With PBEsol, we obtain for Cs4Na3LiSi2O8 in P1 (remark: doubtful: it includes the strain energy of another functional's geometry) a formation energy of -2.2 eV per atom. With MS2, we obtain for a (100)-oriented Ga2AlNAs2 surface in I-4m2 (3.7 Å thick film) an ionization potential of 5.0 eV.